Computed values

| formula | symmetry | system | theory | remark | result |
|---|---|---|---|---|---|
| Ir2La6RhRu | R3 | Hf_La center (site 2 of 2), 1 of 18 replaced | r²SCAN+SOC | - | average DOS within approximately ±0.4 eV of the Fermi level 0.563 states/eV per atom |
| spinel FeLu2S4 | - | - | hybrid DFT (HSE06) | doubtful: this method may have relaxed the cell to another structure than the given one | average DOS within approximately ±0.4 eV of the Fermi level 0.000 states/eV per atom |
| Ag6Sn2Zn | Immm | V_Ag× center (10-fold site), 27-atom simulation cell | DFT (r2SCAN) | - | average DOS within approximately ±0.4 eV of the Fermi level 0.343 states/eV per atom |
| Ag4Al5Ca2 | Fmmm | Ca_i× center, 33-atom simulation cell | DFT (LDA) | - | average DOS within approximately ±0.4 eV of the Fermi level 0.352 states/eV per atom |
| Sr2Pd4Zn5 | Fmmm | - | hybrid DFT (HSE06) | - | average DOS within approximately ±0.4 eV of the Fermi level 0.298 states/eV per atom |
| IrRh6Zn | P4/mmm | V_Ir× center, 32-atom simulation cell | hybrid DFT (HSE06) | - | average DOS within approximately ±0.4 eV of the Fermi level 0.748 states/eV per atom |
| C3OSc8Se3 | R-3m | - | DFT (LDA) | - | average DOS within approximately ±0.4 eV of the Fermi level 0.419 states/eV per atom |
| Fe8Co7Ni | I4/mmm | - | DFT (r2SCAN) | - | average DOS within approximately ±0.4 eV of the Fermi level 0.581 states/eV per atom; DOS spin polarization near EF -54.46 %; largest on-site spin moment 3.108 μB |
| B27 titanium monosilicide | - | Pt_Si center, 1 of 16 replaced | rev-vdW-DF2 | - | average DOS within approximately ±0.4 eV of the Fermi level 0.532 states/eV per atom |
| CoSiZr | Pnma | - | HSE12s | - | average DOS within approximately ±0.4 eV of the Fermi level 0.444 states/eV per atom |
| MoN3Ta2 | Pmc21 | V_N× center (next to 4 Mo and 1 Ta), 24-atom simulation cell | DFT (r2SCAN) | - | average DOS within approximately ±0.4 eV of the Fermi level 0.300 states/eV per atom |
| BCaPt3 | P-31m | V_Pt× center, 30-atom simulation cell | hybrid DFT (HSE06) | - | average DOS within approximately ±0.4 eV of the Fermi level 0.245 states/eV per atom |
| Se4Ti3 | P63/m | W_Ti center, 1 of 12 replaced | DFT-PBEsol | doubtful: the average over energy may be far from the value at the Fermi level itself, and can even change the other way | average DOS within approximately ±0.4 eV of the Fermi level 0.564 states/eV per atom |
| GeScTe3 | - | freestanding sheet | DFT (r2SCAN) | - | average DOS within approximately ±0.4 eV of the Fermi level 0.389 states/eV per atom |
| Ca3Zn | Cmcm | Hf_Ca center (6-fold site), 1 of 18 replaced | MVS | - | average DOS within approximately ±0.4 eV of the Fermi level 0.856 states/eV per atom |
| ordered Ta0.5Nb0.5N | P3m1 | - | DFT (LDA) | - | average DOS within approximately ±0.4 eV of the Fermi level 0.209 states/eV per atom |
| Ag3AuBa8 | R-3m | - | mBEEF | - | average DOS within approximately ±0.4 eV of the Fermi level 1.040 states/eV per atom |
| Zr3MoRu2Si3 | Cm | - | vdW-DF | - | average DOS within approximately ±0.4 eV of the Fermi level 0.393 states/eV per atom |
| AsInPd3 | P1 | - | hybrid DFT (HSE06) | - | average DOS within approximately ±0.4 eV of the Fermi level 0.297 states/eV per atom |
| Ta5Pd2 | I4/mmm | Sn substituting for Ta (next to 5 Pd and 9 Ta), 1 in 25 | DFT-PBEsol | - | average DOS within approximately ±0.4 eV of the Fermi level 0.836 states/eV per atom |
| CaSn4Sr2Zn3 | P-4m2 | V_Sr× center, 30-atom simulation cell | DFT (r2SCAN) | - | average DOS within approximately ±0.4 eV of the Fermi level 0.331 states/eV per atom |
| Ti5Sn3 | P63/mcm | K substituting for Ti (15-fold site), 1 in 20 | SG4 | - | average DOS within approximately ±0.4 eV of the Fermi level 0.948 states/eV per atom |
| NbNi4Rh | F-43m | Co_Rh center, 1 of 4 replaced | DFT-PBEsol | doubtful: two programs disagree under PBEsol | average DOS within approximately ±0.4 eV of the Fermi level 1.178 states/eV per atom; net spin magnetization integrated over the cell 2.793 μB; largest on-site spin moment 1.451 μB |
| Cu18Ga11Y6Zn | R32 | - | DFT (r2SCAN) | - | average DOS within approximately ±0.4 eV of the Fermi level 0.437 states/eV per atom |